DFT results

Compound, Space group, Case, Method, Calculated bandgap [eV]
cubic MnRuZnGa intermetallic, F-43m, parallel spin configuration, r²SCAN, 0.00
trigonal Ba₃As₂S₈, P-3m1, "biaxial ε∥ = -1.5%, (0001) plane", LDA, 0.92
Cu3W13, Amm2, -, HISS, 0.00
trigonal barium calcium tin oxide Ba₃CaSn₂O₉, P-3m1, "-3% (10-10) biaxial strain, out-of-plane dimension fixed", vdW-DF2, 0.00